Computed values

1. monoclinic ZrO2 in No. 14, oxygen divacancy (Va_O–Va_O), charge +1, spin 1/2, on the O site with 4 Zr at a mean 2.21 Å and the O site with 3 Zr at a mean 2.09 Å, about C1 symmetry, nucleus: Zr with 7 O at 2.06 to 2.27 Å, 3.41 Å from the atom with the most spin: DD-PBE0 on HSE06 geometries (remark: hardly checked against measurements for such a metal; much of the isotropic part may be the PAW potential's error; the isotropic part is numerically unsure by about 3 MHz; the orbital term is left out, and may be large; the isotropic part lacks core polarization) ⁹¹Zr Fermi contact term A_iso -6.83 MHz